First-principles data

GW (G0W0@PBEsol) gives CsCl-type CoSi [Pm-3m] (+1.6% uniaxial strain along [001]) a theoretical band gap of 0.00 eV.